Relaxed structures from a DFT study of the reaction O-AlMe2* + H2O → O-AlMe(OH)* + CH4 (co-reactant's ligand exchange; following O-H* + AlMe3 → O-AlMe2* + CH4; the grafted Al is bonded to one O and one OH of the surface) on amorphous Ta2O5 with 4.7 OH per nm²

They can include metastable forms, forms that only their symmetry keeps from distorting, and reference structures, such as a clean host or a free molecule. Many lattices were held, and may come from another functional. Learned potentials proposed many of the starting structures, and made any amorphous part.

A slab (1 Al, 2 C, 19 H, 67 O and 24 Ta atoms), relaxed in r2SCAN+rVV10 with the first 49 atoms held:
113
Lattice="11.1278 0 0 -0.443 11.4116 0 0 0 27.5" pbc="T T F"
H 3.724 9.519 6
H 2.882 7.387 6.176
O 2.842 9.295 6.318
O 2.924 6.495 6.567
H 0.595 9.244 6.573
H 1.854 0.684 7.546
O 0.745 9.534 7.479
H 6.773 5.905 7.679
O 9.882 7.999 7.74
O 7.698 6.181 7.752
O 4.599 10.292 7.785
O 2.536 0.328 8.125
O 4.84 5.154 8.054
Ta 2.679 9.712 8.248
Ta 3.183 6.081 8.387
O 7.596 0.341 8.471
O 9.711 10.951 8.577
H 5.228 4.592 8.747
O 1.61 5.16 8.701
O 10.525 2.332 8.774
O 10.202 5.142 8.752
Ta 9.133 6.652 8.841
O 3.209 7.957 8.753
Ta 5.841 0.005 9.033
O 1.934 2.64 8.963
Ta 10.502 9.309 9.037
O 4.866 1.625 9.154
Ta 9.224 1.087 9.33
Ta 0.372 3.85 9.551
O 7.918 2.576 9.663
O 1.227 9.526 9.707
Ta 3.028 1.444 9.814
O 8.508 8.423 9.819
O 3.427 10.754 9.916
O -0.254 7.551 10.128
O 3.652 5.792 10.381
O 8.093 5.994 10.474
O 5.946 4.169 10.618
O 5.814 10.594 10.649
Ta 7.89 4.029 10.814
O 9.86 3.814 10.904
O 9.649 0.663 11.041
O 5.704 8.032 10.97
O 10.435 9.963 11.014
O 1.763 1.004 11.234
O 3.557 2.826 11.165
O 1.224 3.877 11.188
Ta 7.494 7.897 11.373
O 2.809 8.551 11.393
Ta 4.327 4.608 11.552
Ta 0.817 8.421 11.551
Ta 4.381 9.517 11.62
Ta -0.209 11.4 12.215
O 1.179 6.785 12.45
O 7.687 9.418 12.463
O 3.748 11.216 12.501
O -0.051 2.025 12.554
O 8.01 3.51 12.59
Ta 1.948 2.703 12.715
O 10.152 8.114 12.696
O 0.984 9.975 12.737
O 5.373 5.499 12.901
Ta 10.041 3.59 12.97
O 2.926 4.59 12.965
O 9.958 5.437 13.012
O 7.677 6.827 13.014
O 4.848 9.034 13.344
O 3.556 2.276 13.688
O 9.697 11.109 13.696
O 1.609 0.869 13.761
O 0.781 3.918 13.823
Ta 1.766 5.797 14.043
Ta 3.455 0.356 14.081
Ta 9.615 7.036 14.06
O 3.071 7.193 14.125
Ta 8.181 10.171 14.151
O 6.719 11.359 14.236
Ta 6.467 5.952 14.349
O 9.397 3.166 14.752
O 0.112 6.706 14.975
O 8.625 8.49 14.97
O 2.865 10.062 15.005
Ta 3.957 8.509 15.145
O 8.32 5.685 15.167
O 6.277 4.294 15.303
O 5.624 7.232 15.306
O 4.808 0.78 15.467
O 2.28 5.356 15.798
Ta 8.031 3.777 15.878
Ta 6.514 0.347 16.06
O 5.429 9.701 16.088
O 7.992 10.759 16.168
O 7.343 2.052 16.277
H 6.11 9.095 16.406
H 0.335 6.809 16.479
O 3.28 7.814 16.747
H 8.371 10.281 16.911
Al 2.523 6.315 17.243
O 0.694 6.82 17.442
O 8.647 4.238 17.613
O 6.346 0.133 17.97
H 0.141 6.216 17.952
H 8.239 3.88 18.411
H 5.459 10.796 18.376
H 5.729 3.535 18.464
C 3.09 5.492 18.909
H 2.741 4.459 19.007
H 4.182 5.465 18.99
H 6.853 2.416 19.274
C 6.174 3.257 19.42
H 2.729 6.045 19.784
H 6.683 4.118 19.86
H 5.379 2.947 20.098

A slab (1 Al, 2 C, 19 H, 67 O and 24 Ta atoms), relaxed in r2SCAN+rVV10 with the first 49 atoms held:
113
Lattice="11.1278 0 0 -0.443 11.4116 0 0 0 27.5" pbc="T T F"
H 3.724 9.519 6
H 2.882 7.387 6.176
O 2.842 9.295 6.318
O 2.924 6.495 6.567
H 0.595 9.244 6.573
H 1.854 0.684 7.546
O 0.745 9.534 7.479
H 6.773 5.905 7.679
O 9.882 7.999 7.74
O 7.698 6.181 7.752
O 4.599 10.292 7.785
O 2.536 0.328 8.125
O 4.84 5.154 8.054
Ta 2.679 9.712 8.248
Ta 3.183 6.081 8.387
O 7.596 0.341 8.471
O 9.711 10.951 8.577
H 5.228 4.592 8.747
O 1.61 5.16 8.701
O 10.525 2.332 8.774
O 10.202 5.142 8.752
Ta 9.133 6.652 8.841
O 3.209 7.957 8.753
Ta 5.841 0.005 9.033
O 1.934 2.64 8.963
Ta 10.502 9.309 9.037
O 4.866 1.625 9.154
Ta 9.224 1.087 9.33
Ta 0.372 3.85 9.551
O 7.918 2.576 9.663
O 1.227 9.526 9.707
Ta 3.028 1.444 9.814
O 8.508 8.423 9.819
O 3.427 10.754 9.916
O -0.254 7.551 10.128
O 3.652 5.792 10.381
O 8.093 5.994 10.474
O 5.946 4.169 10.618
O 5.814 10.594 10.649
Ta 7.89 4.029 10.814
O 9.86 3.814 10.904
O 9.649 0.663 11.041
O 5.704 8.032 10.97
O 10.435 9.963 11.014
O 1.763 1.004 11.234
O 3.557 2.826 11.165
O 1.224 3.877 11.188
Ta 7.494 7.897 11.373
O 2.809 8.551 11.393
Ta 0.819 8.462 11.527
Ta 4.333 4.612 11.552
Ta 4.387 9.509 11.631
Ta 0.225 0.011 12.219
O 1.23 6.739 12.355
O 7.715 9.413 12.46
O 3.751 11.202 12.51
O -0.049 2.04 12.557
O 8.011 3.513 12.593
Ta 1.955 2.706 12.718
O 10.244 8.102 12.73
O 1.004 10.002 12.714
O 5.378 5.535 12.876
Ta 10.036 3.6 12.989
O 2.934 4.577 12.963
O 9.971 5.441 12.994
O 7.713 6.835 13.003
O 4.819 8.992 13.349
O 3.551 2.254 13.69
O 9.697 11.118 13.696
O 1.592 0.868 13.765
O 0.802 3.927 13.851
Ta 1.727 5.857 13.93
Ta 3.435 0.329 14.083
Ta 9.66 7.029 14.095
O 3.083 7.098 14.209
Ta 8.188 10.165 14.16
O 6.687 11.305 14.23
Ta 6.489 5.97 14.326
O 9.412 3.189 14.77
O 0.178 6.662 14.9
O 8.658 8.497 14.968
O 2.861 10.029 15.011
O 6.278 4.305 15.25
O 8.332 5.694 15.154
Ta 3.972 8.496 15.2
O 5.66 7.255 15.287
O 4.782 0.757 15.461
Ta 8.011 3.792 15.88
O 2.299 5.232 15.877
Ta 6.5 0.348 16.048
O 5.41 9.695 16.123
O 7.319 2.05 16.206
H 1.658 4.596 16.225
O 7.979 10.766 16.165
H 6.088 9.105 16.478
O 3.331 7.754 16.759
H 8.387 10.337 16.923
Al 2.977 6.117 17.372
O 8.549 4.21 17.62
H 5.532 5.748 17.665
H 4.669 4.211 17.791
O 6.344 0.168 17.957
C 4.62 5.276 18.049
O 1.565 5.999 18.359
H 5.46 10.857 18.41
H 8.16 3.961 18.469
H 4.663 5.341 19.144
H 7.146 2.122 19.332
H 1.609 5.991 19.313
H 6.513 3.737 19.772
C 7.101 2.882 20.113
H 8.105 3.195 20.408
H 6.608 2.455 20.987

A slab (1 Al, 2 C, 19 H, 67 O and 24 Ta atoms), relaxed in r2SCAN+rVV10 with the first 49 atoms held:
113
Lattice="11.1278 0 0 -0.443 11.4116 0 0 0 27.5" pbc="T T F"
H 3.724 9.519 6
H 2.882 7.387 6.176
O 2.842 9.295 6.318
O 2.924 6.495 6.567
H 0.595 9.244 6.573
H 1.854 0.684 7.546
O 0.745 9.534 7.479
H 6.773 5.905 7.679
O 9.882 7.999 7.74
O 7.698 6.181 7.752
O 4.599 10.291 7.785
O 2.536 0.328 8.125
O 4.84 5.154 8.054
Ta 2.679 9.712 8.248
Ta 3.183 6.081 8.387
O 7.596 0.341 8.471
O 9.711 10.951 8.577
H 5.228 4.593 8.747
O 1.61 5.16 8.701
O 10.525 2.332 8.774
O 10.202 5.142 8.752
Ta 9.133 6.652 8.841
O 3.209 7.957 8.753
Ta 5.841 0.005 9.033
O 1.934 2.64 8.963
Ta 10.502 9.309 9.037
O 4.866 1.625 9.154
Ta 9.224 1.087 9.33
Ta 0.371 3.85 9.551
O 7.918 2.576 9.663
O 1.227 9.525 9.707
Ta 3.028 1.444 9.814
O 8.508 8.423 9.819
O 3.427 10.754 9.916
O -0.254 7.551 10.129
O 3.652 5.793 10.381
O 8.093 5.995 10.474
O 5.946 4.169 10.618
O 5.814 10.594 10.649
Ta 7.89 4.029 10.814
O 9.86 3.814 10.904
O 9.649 0.663 11.041
O 5.704 8.032 10.97
O 10.435 9.963 11.014
O 1.763 1.004 11.234
O 3.557 2.826 11.165
O 1.224 3.877 11.188
Ta 7.494 7.897 11.373
O 2.809 8.551 11.393
Ta 4.337 4.606 11.548
Ta 0.821 8.466 11.521
Ta 4.387 9.516 11.63
Ta 0.233 0.009 12.22
O 1.211 6.707 12.308
O 7.728 9.408 12.464
O 3.773 11.226 12.514
O -0.054 2.033 12.568
O 7.983 3.508 12.58
Ta 1.934 2.713 12.721
O 1.011 9.998 12.71
O 10.273 8.097 12.754
O 5.397 5.486 12.896
Ta 9.995 3.573 13.02
O 2.934 4.596 12.968
O 9.952 5.426 13.017
O 7.721 6.837 13.011
O 4.822 9 13.346
O 3.532 2.306 13.737
O 9.719 11.108 13.704
O 1.622 0.869 13.754
O 0.791 3.927 13.846
Ta 1.718 5.873 13.89
Ta 3.48 0.368 14.093
Ta 9.667 7.014 14.102
O 2.996 7.203 14.171
Ta 8.206 10.162 14.165
O 6.729 11.324 14.236
Ta 6.517 5.948 14.33
O 9.352 3.167 14.742
O 0.187 6.604 14.94
O 8.669 8.487 14.973
O 2.89 10.079 15.033
O 8.347 5.728 15.194
Ta 3.971 8.516 15.195
O 6.357 4.269 15.263
O 5.623 7.209 15.263
O 4.849 0.807 15.447
H 2.975 4.371 15.717
O 2.423 5.159 15.809
Ta 8.047 3.848 16.034
Ta 6.561 0.382 16.065
O 5.439 9.698 16.091
O 8.008 10.757 16.175
O 7.415 2.054 16.268
H 10.833 4.342 16.313
H 6.11 9.111 16.463
O 3.329 7.745 16.744
O 10.082 4.217 16.914
H 8.405 10.321 16.935
H 5.083 4.95 17.281
Al 2.831 6.137 17.355
H 10.183 4.84 17.65
H 0.335 6.644 17.737
O 7.783 4.419 17.842
O 6.339 0.149 17.955
C 4.4 5.196 18.105
H 6.874 4.489 18.177
C 1.144 6.25 18.366
H 5.435 10.831 18.376
H 4.154 4.258 18.618
H 0.849 5.269 18.762
H 4.946 5.825 18.819
H 1.217 6.918 19.232

A slab (1 Al, 2 C, 19 H, 67 O and 24 Ta atoms), relaxed in r2SCAN+rVV10 with the first 49 atoms held:
113
Lattice="11.1278 0 0 -0.443 11.4116 0 0 0 27.5" pbc="T T F"
H 3.724 9.519 6
H 2.882 7.387 6.176
O 2.842 9.295 6.318
O 2.924 6.495 6.567
H 0.595 9.244 6.573
H 1.854 0.684 7.546
O 0.745 9.534 7.479
H 6.773 5.905 7.679
O 9.882 7.999 7.74
O 7.698 6.181 7.752
O 4.599 10.291 7.785
O 2.536 0.328 8.125
O 4.84 5.154 8.054
Ta 2.679 9.712 8.248
Ta 3.183 6.081 8.387
O 7.596 0.341 8.471
O 9.711 10.951 8.577
H 5.228 4.593 8.747
O 1.61 5.16 8.701
O 10.525 2.332 8.774
O 10.202 5.142 8.752
Ta 9.133 6.652 8.841
O 3.209 7.957 8.753
Ta 5.841 0.005 9.033
O 1.934 2.64 8.963
Ta 10.502 9.309 9.037
O 4.866 1.625 9.154
Ta 9.224 1.087 9.33
Ta 0.371 3.85 9.551
O 7.918 2.576 9.663
O 1.227 9.525 9.707
Ta 3.028 1.444 9.814
O 8.508 8.423 9.819
O 3.427 10.754 9.916
O -0.254 7.551 10.129
O 3.652 5.793 10.381
O 8.093 5.995 10.474
O 5.946 4.169 10.618
O 5.814 10.594 10.649
Ta 7.89 4.029 10.814
O 9.86 3.814 10.904
O 9.649 0.663 11.041
O 5.704 8.032 10.97
O 10.435 9.963 11.014
O 1.763 1.004 11.234
O 3.557 2.826 11.165
O 1.224 3.877 11.188
Ta 7.494 7.897 11.373
O 2.809 8.551 11.393
Ta 0.822 8.464 11.519
Ta 4.337 4.605 11.55
Ta 4.387 9.517 11.63
Ta 0.239 0.005 12.219
O 1.212 6.71 12.306
O 7.726 9.408 12.464
O 3.78 11.232 12.512
O -0.047 2.029 12.569
O 7.982 3.507 12.576
Ta 1.938 2.713 12.725
O 10.261 8.094 12.736
O 1.008 9.993 12.714
O 5.399 5.462 12.913
Ta 9.997 3.568 13.001
O 2.927 4.598 12.967
O 9.956 5.419 13.023
O 7.716 6.83 13.014
O 4.823 9.002 13.343
O 3.541 2.315 13.734
O 9.725 11.109 13.704
O 1.637 0.87 13.755
O 0.784 3.921 13.859
Ta 1.721 5.881 13.892
Ta 3.5 0.378 14.096
Ta 9.666 7.019 14.095
O 3.006 7.201 14.168
Ta 8.209 10.166 14.161
O 6.745 11.34 14.238
Ta 6.521 5.933 14.345
O 9.323 3.127 14.71
O 0.192 6.632 14.924
O 8.674 8.49 14.971
O 2.904 10.087 15.027
O 8.369 5.729 15.204
Ta 3.978 8.518 15.199
O 6.39 4.273 15.298
O 5.62 7.201 15.266
O 4.874 0.82 15.443
H 2.985 4.426 15.765
O 2.384 5.181 15.826
Ta 8.104 3.851 16.039
Ta 6.584 0.397 16.071
H 10.906 4.05 16.052
O 5.451 9.7 16.085
O 8.02 10.753 16.176
O 7.46 2.052 16.289
H 6.123 9.111 16.45
O 3.298 7.769 16.739
O 10.25 4.189 16.756
H 8.401 10.293 16.929
H 10.552 4.962 17.266
Al 2.707 6.196 17.37
H 0.172 6.759 17.542
H 4.996 5.012 17.696
O 7.865 4.385 17.836
O 6.351 0.144 17.958
C 0.942 6.408 18.242
C 4.123 5.233 18.323
H 5.43 10.824 18.357
H 3.783 4.273 18.733
H 8.354 4.312 18.657
H 0.617 5.471 18.718
H 0.971 7.148 19.05
H 4.499 5.811 19.176

A slab (1 Al, 2 C, 19 H, 67 O and 24 Ta atoms), relaxed in r2SCAN+rVV10 with the first 49 atoms held:
113
Lattice="11.1278 0 0 -0.443 11.4116 0 0 0 27.5" pbc="T T F"
H 3.724 9.519 6
H 2.882 7.387 6.176
O 2.842 9.295 6.318
O 2.924 6.495 6.567
H 0.595 9.244 6.573
H 1.854 0.684 7.546
O 0.745 9.534 7.479
H 6.773 5.905 7.679
O 9.882 7.999 7.74
O 7.698 6.181 7.752
O 4.599 10.291 7.785
O 2.536 0.328 8.125
O 4.84 5.154 8.054
Ta 2.679 9.712 8.248
Ta 3.183 6.081 8.387
O 7.596 0.341 8.471
O 9.711 10.951 8.577
H 5.228 4.593 8.747
O 1.61 5.16 8.701
O 10.525 2.332 8.774
O 10.202 5.142 8.752
Ta 9.133 6.652 8.841
O 3.209 7.957 8.753
Ta 5.841 0.005 9.033
O 1.934 2.64 8.963
Ta 10.502 9.309 9.037
O 4.866 1.625 9.154
Ta 9.224 1.087 9.33
Ta 0.371 3.85 9.551
O 7.918 2.576 9.663
O 1.227 9.525 9.707
Ta 3.028 1.444 9.814
O 8.508 8.423 9.819
O 3.427 10.754 9.916
O -0.254 7.551 10.129
O 3.652 5.793 10.381
O 8.093 5.995 10.474
O 5.946 4.169 10.618
O 5.814 10.594 10.649
Ta 7.89 4.029 10.814
O 9.86 3.814 10.904
O 9.649 0.663 11.041
O 5.704 8.032 10.97
O 10.435 9.963 11.014
O 1.763 1.004 11.234
O 3.557 2.826 11.165
O 1.224 3.877 11.188
Ta 7.494 7.897 11.373
O 2.809 8.551 11.393
Ta 4.333 4.608 11.55
Ta 0.82 8.459 11.524
Ta 4.384 9.523 11.623
Ta 0.229 0.001 12.228
O 1.223 6.704 12.305
O 7.717 9.4 12.478
O 3.779 11.226 12.515
O -0.049 2.028 12.56
O 8.008 3.515 12.589
Ta 1.949 2.705 12.718
O 10.272 8.091 12.748
O 1.005 9.994 12.713
O 5.4 5.487 12.884
Ta 10.038 3.594 12.977
O 2.933 4.599 12.961
O 9.974 5.437 12.989
O 7.725 6.83 13.007
O 4.836 9.013 13.344
O 3.543 2.309 13.728
O 9.697 11.104 13.696
O 1.625 0.872 13.754
O 0.794 3.925 13.828
Ta 1.709 5.871 13.901
Ta 3.484 0.369 14.099
Ta 9.66 7.015 14.099
O 2.961 7.239 14.177
Ta 8.187 10.159 14.187
Ta 6.509 5.935 14.332
O 6.705 11.317 14.26
O 9.389 3.164 14.748
O 0.187 6.613 14.922
O 8.678 8.481 14.979
O 2.87 10.072 14.999
O 8.355 5.679 15.164
O 5.601 7.193 15.24
Ta 3.982 8.527 15.157
O 6.302 4.291 15.301
O 4.825 0.802 15.468
H 3.075 4.405 15.692
O 2.526 5.197 15.764
Ta 8.044 3.752 15.913
Ta 6.525 0.321 16.1
O 5.441 9.693 16.06
O 8.026 10.769 16.183
O 7.361 2.034 16.306
O 3.39 7.797 16.778
H 5.712 9.233 16.888
H 8.37 10.262 16.924
Al 2.806 6.17 17.33
O 8.662 4.248 17.616
H 0.318 6.802 17.566
H 5.283 5.57 17.754
H 9.306 4.919 17.869
O 6.33 0.042 17.965
H 4.552 8.276 18.114
H 4.279 4.21 18.221
C 4.33 5.306 18.234
C 1.049 6.292 18.204
H 0.67 5.281 18.415
O 5.377 8.634 18.512
H 5.674 10.663 18.48
H 5.817 7.867 18.895
H 1.082 6.826 19.161
H 4.41 5.583 19.293

A slab (1 Al, 2 C, 19 H, 67 O and 24 Ta atoms), relaxed in r2SCAN+rVV10 with the first 49 atoms held:
113
Lattice="11.1278 0 0 -0.443 11.4116 0 0 0 27.5" pbc="T T F"
H 3.724 9.519 6
H 2.882 7.387 6.176
O 2.842 9.295 6.318
O 2.924 6.495 6.567
H 0.595 9.244 6.573
H 1.854 0.684 7.546
O 0.745 9.534 7.479
H 6.773 5.905 7.679
O 9.882 7.999 7.74
O 7.698 6.181 7.752
O 4.599 10.292 7.785
O 2.536 0.328 8.125
O 4.84 5.154 8.054
Ta 2.679 9.712 8.248
Ta 3.183 6.081 8.387
O 7.596 0.341 8.471
O 9.711 10.951 8.577
H 5.228 4.592 8.747
O 1.61 5.16 8.701
O 10.525 2.332 8.774
O 10.202 5.142 8.752
Ta 9.133 6.652 8.841
O 3.209 7.957 8.753
Ta 5.841 0.005 9.033
O 1.934 2.64 8.963
Ta 10.502 9.309 9.037
O 4.866 1.625 9.154
Ta 9.224 1.087 9.33
Ta 0.372 3.85 9.551
O 7.918 2.576 9.663
O 1.227 9.526 9.707
Ta 3.028 1.444 9.814
O 8.508 8.423 9.819
O 3.427 10.754 9.916
O -0.254 7.551 10.128
O 3.652 5.792 10.381
O 8.093 5.994 10.474
O 5.946 4.169 10.618
O 5.814 10.594 10.649
Ta 7.89 4.029 10.814
O 9.86 3.814 10.904
O 9.649 0.663 11.041
O 5.704 8.032 10.97
O 10.435 9.963 11.014
O 1.763 1.004 11.234
O 3.557 2.826 11.165
O 1.224 3.877 11.188
Ta 7.494 7.897 11.373
O 2.809 8.551 11.393
Ta 0.827 8.459 11.523
Ta 4.336 4.611 11.552
Ta 4.373 9.541 11.663
Ta 0.238 0.003 12.213
O 1.222 6.711 12.313
O -0.056 2.033 12.537
O 7.733 9.41 12.468
O 8.014 3.526 12.593
O 3.724 11.182 12.609
Ta 1.954 2.694 12.709
O 10.259 8.103 12.744
O 0.997 9.985 12.721
O 5.4 5.474 12.905
Ta 10.049 3.598 12.965
O 2.937 4.585 12.959
O 9.987 5.443 12.982
O 7.721 6.831 13.013
O 4.847 8.971 13.35
O 1.595 0.87 13.714
O 3.536 2.296 13.744
O 9.737 11.108 13.717
O 0.799 3.915 13.823
Ta 1.726 5.864 13.902
Ta 9.676 7.014 14.093
Ta 3.442 0.386 14.206
O 3.023 7.181 14.157
Ta 8.23 10.145 14.163
Ta 6.523 5.923 14.34
O 6.783 11.336 14.265
O 9.414 3.156 14.745
O 0.203 6.638 14.916
O 8.683 8.471 14.988
O 2.926 10.034 15.054
O 8.378 5.672 15.159
Ta 3.996 8.473 15.2
O 6.34 4.278 15.315
O 5.657 7.19 15.29
O 4.92 0.777 15.465
H 2.913 4.329 15.765
O 2.442 5.172 15.787
Ta 8.09 3.761 15.919
H 1.387 0.855 16.03
Ta 6.603 0.328 16.101
O 5.484 9.662 16.091
O 2.334 0.974 16.182
O 8.063 10.724 16.195
O 7.43 2.027 16.331
H 6.153 9.051 16.428
O 3.317 7.728 16.745
H 2.585 0.417 16.93
H 8.41 10.206 16.927
Al 2.716 6.147 17.363
H 0.216 6.775 17.518
O 8.741 4.258 17.608
H 5.077 5.163 17.701
H 9.373 4.944 17.858
O 6.377 0.073 17.988
C 0.932 6.29 18.193
C 4.158 5.199 18.3
H 0.559 5.278 18.413
H 5.577 10.717 18.438
H 3.9 4.161 18.542
H 0.926 6.841 19.14
H 4.422 5.678 19.25

A slab (1 Al, 2 C, 17 H, 66 O and 24 Ta atoms), relaxed in r2SCAN+rVV10 with the first 49 atoms held:
110
Lattice="11.1278 0 0 -0.443 11.4116 0 0 0 27.5" pbc="T T F"
H 3.724 9.519 6
H 2.882 7.387 6.176
O 2.842 9.295 6.318
O 2.924 6.495 6.567
H 0.595 9.244 6.573
H 1.854 0.684 7.546
O 0.745 9.534 7.479
H 6.773 5.905 7.679
O 9.882 7.999 7.74
O 7.698 6.181 7.752
O 4.599 10.292 7.785
O 2.536 0.328 8.125
O 4.84 5.154 8.054
Ta 2.679 9.712 8.248
Ta 3.183 6.081 8.387
O 7.596 0.341 8.471
O 9.711 10.951 8.577
H 5.228 4.592 8.747
O 1.61 5.16 8.701
O 10.525 2.332 8.774
O 10.202 5.142 8.752
Ta 9.133 6.652 8.841
O 3.209 7.957 8.753
Ta 5.841 0.005 9.033
O 1.934 2.64 8.963
Ta 10.502 9.309 9.037
O 4.866 1.625 9.154
Ta 9.224 1.087 9.33
Ta 0.372 3.85 9.551
O 7.918 2.576 9.663
O 1.227 9.526 9.707
Ta 3.028 1.444 9.814
O 8.508 8.423 9.819
O 3.427 10.754 9.916
O -0.254 7.551 10.128
O 3.652 5.792 10.381
O 8.093 5.994 10.474
O 5.946 4.169 10.618
O 5.814 10.594 10.649
Ta 7.89 4.029 10.814
O 9.86 3.814 10.904
O 9.649 0.663 11.041
O 5.704 8.032 10.97
O 10.435 9.963 11.014
O 1.763 1.004 11.234
O 3.557 2.826 11.165
O 1.224 3.877 11.188
Ta 7.494 7.897 11.373
O 2.809 8.551 11.393
Ta 4.333 4.612 11.549
Ta 0.825 8.457 11.525
Ta 4.387 9.517 11.632
Ta 0.227 0.006 12.221
O 1.221 6.703 12.31
O 7.731 9.407 12.462
O 3.751 11.223 12.507
O -0.058 2.036 12.556
O 8.009 3.517 12.594
Ta 1.943 2.705 12.715
O 1.012 10 12.709
O 10.279 8.103 12.763
O 5.385 5.537 12.869
Ta 10.036 3.6 12.993
O 2.94 4.587 12.962
O 9.965 5.446 12.997
O 7.73 6.841 13.004
O 4.826 9.021 13.349
O 3.524 2.285 13.739
O 9.702 11.114 13.7
O 1.595 0.868 13.753
O 0.797 3.93 13.825
Ta 1.728 5.872 13.908
Ta 3.441 0.34 14.088
Ta 9.679 7.019 14.111
O 2.993 7.225 14.148
Ta 8.196 10.156 14.168
O 6.696 11.288 14.232
Ta 6.497 5.979 14.314
O 9.412 3.211 14.779
O 0.204 6.622 14.929
O 8.671 8.484 14.976
O 2.852 10.064 15.037
O 6.282 4.305 15.237
O 8.329 5.707 15.163
Ta 3.954 8.512 15.197
O 5.635 7.256 15.251
O 4.8 0.775 15.448
H 3.004 4.316 15.663
O 2.552 5.166 15.747
Ta 8.004 3.798 15.886
Ta 6.509 0.345 16.055
O 5.404 9.703 16.132
O 7.329 2.046 16.178
O 7.985 10.758 16.173
H 6.06 9.109 16.518
O 3.361 7.716 16.741
H 8.401 10.345 16.935
Al 2.962 6.065 17.344
O 8.524 4.204 17.639
H 4.709 4.147 17.711
H 5.504 5.724 17.685
H 0.497 6.547 17.856
O 6.338 0.199 17.958
C 4.606 5.193 18.03
H 7.994 4.36 18.427
C 1.33 6.108 18.419
H 5.473 10.907 18.455
H 1.01 5.106 18.729
H 4.63 5.19 19.126
H 1.449 6.701 19.333

A slab (1 Al, 1 C, 15 H, 67 O and 24 Ta atoms), relaxed in r2SCAN+rVV10 with the first 49 atoms held:
108
Lattice="11.1278 0 0 -0.443 11.4116 0 0 0 27.5" pbc="T T F"
H 3.724 9.519 6
H 2.882 7.387 6.176
O 2.842 9.295 6.318
O 2.924 6.495 6.567
H 0.595 9.244 6.573
H 1.854 0.684 7.546
O 0.745 9.534 7.479
H 6.773 5.905 7.679
O 9.882 7.999 7.74
O 7.698 6.181 7.752
O 4.599 10.291 7.785
O 2.536 0.328 8.125
O 4.84 5.154 8.054
Ta 2.679 9.712 8.248
Ta 3.183 6.081 8.387
O 7.596 0.341 8.471
O 9.711 10.951 8.577
H 5.228 4.593 8.747
O 1.61 5.16 8.701
O 10.525 2.332 8.774
O 10.202 5.142 8.752
Ta 9.133 6.652 8.841
O 3.209 7.957 8.753
Ta 5.841 0.005 9.033
O 1.934 2.64 8.963
Ta 10.502 9.309 9.037
O 4.866 1.625 9.154
Ta 9.224 1.087 9.33
Ta 0.371 3.85 9.551
O 7.918 2.576 9.663
O 1.227 9.525 9.707
Ta 3.028 1.444 9.814
O 8.508 8.423 9.819
O 3.427 10.754 9.916
O -0.254 7.551 10.129
O 3.652 5.793 10.381
O 8.093 5.995 10.474
O 5.946 4.169 10.618
O 5.814 10.594 10.649
Ta 7.89 4.029 10.814
O 9.86 3.814 10.904
O 9.649 0.663 11.041
O 5.704 8.032 10.97
O 10.435 9.963 11.014
O 1.763 1.004 11.234
O 3.557 2.826 11.165
O 1.224 3.877 11.188
Ta 7.494 7.897 11.373
O 2.809 8.551 11.393
Ta 0.821 8.462 11.519
Ta 4.334 4.61 11.554
Ta 4.387 9.512 11.637
Ta 0.229 0.002 12.225
O 1.21 6.722 12.311
O 7.706 9.413 12.468
O 3.768 11.22 12.515
O -0.044 2.031 12.561
O 8.017 3.51 12.588
Ta 1.956 2.703 12.716
O 10.224 8.097 12.703
O 0.994 9.987 12.725
O 2.924 4.592 12.949
O 5.39 5.474 12.914
Ta 10.044 3.599 12.97
O 9.982 5.44 12.989
O 7.696 6.831 13.01
O 4.808 8.994 13.352
O 3.549 2.29 13.714
O 9.693 11.118 13.697
O 1.619 0.866 13.759
O 0.802 3.921 13.846
Ta 1.717 5.87 13.898
Ta 3.473 0.355 14.096
Ta 9.646 7.034 14.074
O 3.02 7.167 14.165
Ta 8.18 10.17 14.166
O 6.697 11.325 14.253
Ta 6.486 5.951 14.362
O 9.4 3.182 14.748
O 0.176 6.687 14.891
O 8.662 8.497 14.968
O 2.877 10.062 15.015
O 8.356 5.695 15.149
Ta 3.952 8.498 15.215
O 5.62 7.236 15.296
O 6.316 4.331 15.361
O 4.818 0.792 15.47
O 2.391 5.237 15.806
Ta 8.082 3.791 15.925
H 2.274 4.298 15.99
Ta 6.527 0.366 16.09
O 5.401 9.696 16.123
O 7.981 10.757 16.181
O 7.374 2.057 16.278
H 6.073 9.11 16.497
O 3.212 7.76 16.728
H 8.391 10.339 16.943
H 0.251 6.904 17.106
Al 2.44 6.271 17.373
O 8.758 4.269 17.601
O 0.767 6.48 17.796
H 9.51 4.809 17.879
O 6.333 0.145 17.974
H 4.512 5.055 18.28
H 5.45 10.855 18.458
C 3.537 5.346 18.686
H 3.058 4.433 19.059
H 3.733 5.97 19.565
